First-principles data

crystal & case & theory & remark & calculated ε̄_d(maj) − E_V of the in-gap Mn d level, majority spin [eV] & calculated E_min(Mn d, majority spin, gap) − E_VBM [eV] & calculated upper band edge of the in-gap Mn d level (majority spin) above the VB edge [eV] & occupancy of the majority-spin Mn d-like gap state [%] & manganese share of the majority-spin Mn d band in the band gap [%] \\
\hline
ZnO (P63mc) with Mn on 2.78% of the Zn sites (1.2×10²¹ cm⁻³) & periodic array of neutral dopants, at the undoped r2SCAN lattice, no spin-orbit coupling & HSE06 on r²SCAN geometries & not checked against measurements; the valence band edge is ill-defined & 0.56 & 0.45 & 0.67 & 100 & 57 \\